Computed values

formula, method, remark, HSE06 migration energy for vacancy-mediated O diffusion along the most favorable pathway [eV]
alpha-PbO, "a search for hops corrected in HSE06 (with a learned potential, which alone relaxed some or all structures)", here with no correction for the supercell's size, 0.41